Calculated properties

The band of the C-C stretch of CH3 bonded to C (mixed with the N-C stretch of CH3 bonded to N; the higher in wavenumber of 2 such; 2 modes per cell) at the reacting site before the step O-H* + (O)2Hf(NEtMe)2* → (O)3Hf(NEtMe)* + HNEtMe (earlier: Hf(NEtMe)4 binds at O-H and loses NEtMe as HNEtMe, then the grafted group loses NEtMe as HNEtMe to another O-H) on amorphous SiO2 with 4.1 OH per nm² (1.5 nm² cell) was studied in rev-vdW-DF2 (remark: not checked against measurements; one small patch, and a learned potential made the glass), where its IR band intensity per simulation cell (electric field along the surface normal) equals 14 km/mol.